r2SCAN gives Li₃Fe₄As₃P in P4mm, No. 99 a maximum local magnetic moment of 2.68 μ_B, a magnetic polarization J of 0.00 T, a spin polarization ratio at the Fermi energy (absolute value) of 0.00 % and a lowest energy among non-FM spin configurations, referenced to FM of -176 meV per magnetic atom.
r2SCAN predicts that yttrium copper oxide (YCu₅O₄) in P2/c, No. 13 has a mass per unit volume of 5.61 g/cm³, a decomposition energy (negative if stable) of 67 meV/atom and an energy of cohesion of 4.78 eV atom⁻¹.
r2SCAN predicts that intermetallic HfCuAg₂ in P4/nmm, No. 129 has an E_form of -0.06 eV atom⁻¹.
r2SCAN+U predicts that VB₂O₄ in P2₁/c, No. 14 has a G-modulus of 120 GPa and a Young's modulus (Y) of 297 GPa.